When a Si dangling bond (backed by two Si and one Ge, a centre of the Pb family) near the interface of SiO2 on Si0.75Ge0.25(001) strained to Si (0.9 Å into the Si0.75Ge0.25 from interface 1, total charge 0, reaction: Si-H + H2O → Si-OH + H2) is calculated with r2SCAN + harmonic transition-state theory (remark: one path at one site in one model; an end point may not be fully relaxed; only H's modes are counted; no tunnelling; not checked against measurements), the kinetic isotope effect on the reverse rate constant, k$_{H}$/k$_{D}$, at 125 °C is 2.2 and the kinetic isotope effect on the reverse rate constant, k$_{H}$/k$_{D}$, at 400 °C is 2.1.

We ran r2SCAN + harmonic transition-state theory on an N DB with two Si back bonds near the Si$_{3}$N$_{4}$/Al$_{0.25}$Ga$_{0.75}$N interfaces on the polar faces (3.3 Å into the amorphous Si3N4 from interface 2, the N face, (000-1), of Al0.25Ga0.75N against Si3N4, total charge 0, reaction: N• + H2 → N-H + H) (remark: one path at one site in one model; the released atom ends up bonded, not free; more than one step, with one saddle converged; only H's modes are counted; no tunnelling; not checked against measurements) and found that its kinetic isotope effect on the reverse rate constant, k$_{H}$/k$_{D}$, at 125 °C is 6.6 and its kinetic isotope effect on the reverse rate constant, k$_{H}$/k$_{D}$, at 400 °C is 3.0.

We ran r2SCAN + harmonic transition-state theory on an O vacancy near the interface of amorphous HfO2 on amorphous In2O3 (0.6 Å into the amorphous In2O3 from interface 1, total charge +2, reaction: H in the O vacancy + H on a nearby anion → the vacancy + H2) (remark: one path at one site in one model; only H's modes are counted; no tunnelling; not checked against measurements) and found that its kinetic isotope effect on the reverse rate constant, k$_{H}$/k$_{D}$, at 125 °C is 2.0 and its kinetic isotope effect on the reverse rate constant, k$_{H}$/k$_{D}$, at 400 °C is 1.9.

We ran r2SCAN + harmonic transition-state theory on N-vacancy defect near the interface between SiO$_{2}$ and GaN(1$\bar{1}$00) (0.5 Å into the GaN from interface 1, total charge +1, reaction: the N vacancy + H2 → 2 H on its cations) (remark: one path at one site in one model; only H's modes are counted, with one too many at the saddle; no tunnelling; not checked against measurements) and found that its kinetic isotope effect on the reverse rate constant, k$_{H}$/k$_{D}$, at 125 °C is 0.6 and its kinetic isotope effect on the reverse rate constant, k$_{H}$/k$_{D}$, at 400 °C is 0.7.

When a threefold-coordinated Ge with two Si and one Ge neighbours and an unpaired dangling bond, near SiO$_{2}$ on relaxed Si$_{0.5}$Ge$_{0.5}$(001) (0.9 Å into the Si0.5Ge0.5 from interface 1, total charge 0, reaction: Ge• + HF → Ge-F + H) is calculated with r2SCAN + harmonic transition-state theory (remark: one path at one site in one model; the released atom ends up bonded, not free; the products have a lower arrangement; only H's modes are counted; no tunnelling; not checked against measurements), the kinetic isotope effect on the reverse rate constant, k$_{H}$/k$_{D}$, at 125 °C is 2.5 and the kinetic isotope effect on the reverse rate constant, k$_{H}$/k$_{D}$, at 400 °C is 1.8.

When a Si dangling bond back-bonded to three C atoms near the interface of SiO$_{2}$ on the polar faces of 4H-SiC (model 3) (0.6 Å into the 4H-SiC from interface 1, the Si face, (0001), of 4H-SiC against SiO2, total charge 0, reaction: Si• + H2 → Si-H + H) is calculated with r2SCAN + harmonic transition-state theory (remark: one path at one site in one model; the released atom ends up bonded, not free; only H's modes are counted; no tunnelling; the same calculation in HSE06 missed its lab check), the kinetic isotope effect on the reverse rate constant, k$_{H}$/k$_{D}$, at 125 °C is 4.1 and the kinetic isotope effect on the reverse rate constant, k$_{H}$/k$_{D}$, at 400 °C is 2.3.

We ran r2SCAN + harmonic transition-state theory on an O vacancy near the interface of amorphous HfO2 on amorphous InGaZnO4 (0.7 Å into the amorphous HfO2 from interface 2, total charge 0, reaction: the O vacancy + H2 → 2 H on its cations) (remark: one path at one site in one model; a lower spin state wasn't relaxed; only H's modes are counted; no tunnelling; not checked against measurements) and found that its kinetic isotope effect on the reverse rate constant, k$_{H}$/k$_{D}$, at 125 °C is 3.2 and its kinetic isotope effect on the reverse rate constant, k$_{H}$/k$_{D}$, at 400 °C is 2.0.

When an O vacancy near the interface of amorphous Al2O3 on amorphous In3GaZn2O8 (2.1 Å into the amorphous Al2O3 from interface 2, total charge +2, reaction: H in the O vacancy + H on a nearby anion → the vacancy + H2) is calculated with r2SCAN + harmonic transition-state theory (remark: one path at one site in one model; only H's modes are counted; no tunnelling; not checked against measurements), the kinetic isotope effect on the reverse rate constant, k$_{H}$/k$_{D}$, at 125 °C is 1.3 and the kinetic isotope effect on the reverse rate constant, k$_{H}$/k$_{D}$, at 400 °C is 1.5.

We ran r2SCAN + harmonic transition-state theory on an O vacancy near the interface of amorphous Al2O3 on amorphous InGa3Zn2O8 (0.3 Å into the amorphous InGa3Zn2O8 from interface 1, total charge 0, reaction: the O vacancy + H2 → 2 H on its cations) (remark: one path at one site in one model; the products have a lower arrangement; only H's modes are counted; no tunnelling; not checked against measurements) and found that its kinetic isotope effect on the reverse rate constant, k$_{H}$/k$_{D}$, at 125 °C is 2.5 and its kinetic isotope effect on the reverse rate constant, k$_{H}$/k$_{D}$, at 400 °C is 1.9.

We ran r2SCAN + harmonic transition-state theory on a Ga dangling bond (backed by two As and one O) near the interface of Al2O3 on Ga-terminated GaAs(001) (0.5 Å into the GaAs from interface 2, the lower cation-terminated (001) face of GaAs against Al2O3, total charge 0, reaction: Ga• + NH3 → Ga-NH2 + H) (remark: one path at one site in one model; the released atom ends up bonded, not free; only H's modes are counted; no tunnelling; not checked against measurements) and found that its kinetic isotope effect on the reverse rate constant, k$_{H}$/k$_{D}$, at 125 °C is 1.7 and its kinetic isotope effect on the reverse rate constant, k$_{H}$/k$_{D}$, at 400 °C is 1.5.

When a regular O site near the a-Al$_{2}$O$_{3}$/bixbyite In$_{2}$O$_{3}$(001) interface (5.1 Å into the amorphous Al2O3 from interface 2, total charge +1, reaction: O-H → H on another O, sought towards the channel's middle) is calculated with r2SCAN + harmonic transition-state theory (remark: one path at one site in one model; only H's modes are counted; no tunnelling; not checked against measurements), the kinetic isotope effect on the reverse rate constant, k$_{H}$/k$_{D}$, at 125 °C is 3.6 and the kinetic isotope effect on the reverse rate constant, k$_{H}$/k$_{D}$, at 400 °C is 2.4.

We ran r2SCAN + harmonic transition-state theory on oxygen vacancy near the a-Al$_{2}$O$_{3}$/a-InGaZn$_{4}$O$_{7}$ interface (2.6 Å into the amorphous InGaZn4O7 from interface 2, total charge +2, reaction: H in the O vacancy + H on a nearby anion → the vacancy + H2) (remark: one path at one site in one model; only H's modes are counted; no tunnelling; not checked against measurements) and found that its kinetic isotope effect on the reverse rate constant, k$_{H}$/k$_{D}$, at 125 °C is 2.3 and its kinetic isotope effect on the reverse rate constant, k$_{H}$/k$_{D}$, at 400 °C is 2.0.